Calculated properties

- TaHfLuO6 (space group Pna21): hybrid DFT (HSE06) energy of formation -3.42 eV/atom
- TeO2 (space group Ia-3): DFT (r2SCAN) energy of formation -0.99 eV/atom; vs experiment: TeO2 (P41212): formation enthalpy = -77.1 kcal/mol, or -1.11 eV/atom (298 K)